Cs2HgSn (space group Cmme); hybrid DFT (HSE06); calculated energy gap 0.62 eV
PaO₂Br (space group Cmcm); hybrid DFT (HSE06); calculated energy gap 3.84 eV
Hf₃ZnN (space group Pm-3m); DFT-PBE; calculated energy gap 0.00 eV
Ti3Mn2Si3 (space group Cmcm); DFT (r2SCAN); calculated energy gap 0.00 eV
Ba₂SrWO₆ (space group F-43m); hybrid DFT (HSE06); calculated energy gap 4.07 eV
NaYCu2O4 (space group P21/m); hybrid DFT (HSE06); calculated energy gap 3.31 eV
RbBr (space group P63/mmc); hybrid DFT (HSE06); calculated energy gap 5.47 eV; vs experimental value: RbBr (NaCl structure, Fm-3m): band gap 7.51 eV
YIrSi (space group Pnma); hybrid DFT (HSE06); calculated energy gap 0.00 eV; vs experimental value: band gap 0 eV (a metal, no gap)